Calculated properties

formula & case & functional & remark & result \\
\hline
a shorted capacitor of wurtzite Al0.67Sc0.33N (0001) between W(110) electrodes & 8 cation planes thick, ordered alloy with zigzag chains of the rarer cation, bcc W strained to fit the film, abrupt single-domain model, with 1 N added for each outermost cation at its top interface, at the bottom electrode & PBEsol with a finer k-mesh on r2SCAN+rVV10 geometries & the same calculation in r2SCAN+rVV10 missed its lab check; an electrode reconstructed; includes any change in the interface's bonding & switching-induced shift of the electron injection barrier (P away from minus toward the electrode) -0.25 eV \\
wurtzite Ga0.67Sc0.33N(0001) thin-film capacitor with its top and bottom Au(111) electrodes shorted together & tFE = 8 cation layers, ordered alloy (minority-cation zigzag chains), Au (fcc) strained to the FE, abrupt interfaces, single domain & r2SCAN+rVV10 & this method missed its lab check; includes any change in the interface's bonding & switching-induced shift of the electron injection barrier (P away from minus toward the electrode) 0.55 eV; screening length λ_eff 0.022 Å \\
orthorhombic (Pca2_1) Hf0.5Zr0.5O2(001) ferroelectric capacitor with Mo(110) electrodes at zero bias & 8 cation planes thick, ordered alloy, bcc Mo strained to fit the film, abrupt single-domain model, polarization counted from cubic fluorite, with V in place of all the outermost cations and 1/2 O added for each outermost cation at its top interface, at the bottom electrode & r2SCAN+rVV10 & this method missed its lab check; sensitive to spin; includes any change in the interface's bonding & switching-induced shift of the electron injection barrier (P away from minus toward the electrode) 0.22 eV; screening length λ_eff 0.018 Å \\
wurtzite AlN(0001) thin-film capacitor with its top and bottom Cr(111) electrodes shorted together & tFE = 8 cation layers, Cr (bcc) strained to the FE, abrupt interfaces, single domain & r2SCAN+rVV10 & this method missed its lab check; an electrode reconstructed; includes any change in the interface's bonding & switching-induced shift of the electron injection barrier (P away from minus toward the electrode) -0.41 eV; screening length λ_eff -0.013 Å \\